* wurtzite gallium nitride, beryllium–manganese complex (Be_i–Mn_Ga), charge +2, spin 2, about Cs symmetry, nucleus: Ga with 4 N at 1.92 to 1.95 Å, 3.24 Å from the atom with the most spin, mean of 2 alike: DD-PBE0 on HSE06 geometries (remark: the isotropic part lacks core polarization) A_iso(⁶⁹Ga) 16.4 MHz, Ga-69 dipolar hyperfine constant A_dip (A∥ = A_iso + 2A_dip) 1.14 MHz
* cubic gallium arsenide, tungsten in an interstitial position (W_i), charge +2, spin 1, about C3v symmetry, nucleus: Ga with 4 As at 2.44 to 2.50 Å, 4.69 Å from the atom with the most spin, mean of 3 alike: DD-PBE0 on HSE06 geometries (remark: the isotropic part lacks core polarization) A_iso(⁶⁹Ga) -7.45 MHz, Ga-69 dipolar hyperfine constant A_dip (A∥ = A_iso + 2A_dip) -0.37 MHz
* zinc-blende GaP (space group F-43m), Mg on Ga's site next to O on P's site, charge -1, spin 1/2, about Cs symmetry, nucleus: Ga with 4 P at 2.35 to 2.36 Å, 3.87 Å from the atom with the most spin, mean of 2 alike: DD-PBE0 on HSE06 geometries (remark: the isotropic part lacks core polarization) A_iso(⁶⁹Ga) 144 MHz, Ga-69 dipolar hyperfine constant A_dip (A∥ = A_iso + 2A_dip) 5.98 MHz
* monoclinic gallium oxide, zinc–titanium complex (ZnGa–TiGa), charge +1, spin 1/2, on the Ga site with 4 O at a mean 1.84 Å and the Ga site with 6 O at a mean 2.00 Å, about C1 symmetry, nucleus: Ga with 4 O at 1.81 to 1.91 Å, 1.91 Å from the atom with the most spin: hybrid DFT (HSE06) (remark: the isotropic part lacks core polarization) A_iso(⁶⁹Ga) -64.3 MHz, Ga-69 dipolar hyperfine constant A_dip (A∥ = A_iso + 2A_dip) -1.03 MHz